{"formula": "HfO2 in the amorphous state", "case": "reaction Hf-O + H2O → Hf-OH + H-O of one molecule with one Hf-O bond, at one 2.08 Å bond picked for a low transition state, with the attacked Hf bonded to 6 O, and the leaving O to 3 Hf at angles of 106° and 147° to the bond, with the molecule beside it, before it reacts", "xc": "r2SCAN+rVV10", "remark": "a learned potential made the glass; other bonds change too", "Hf–O distance (attacked atom to leaving atom) [angstrom]": 2.08, "distance between the attacked Hf and the O of the molecule [angstrom]": 2.33, "O–H distance (O from the molecule, H the transferred atom) [angstrom]": 0.97, "interatomic distance between the departing O and the migrating H [angstrom]": 2.39}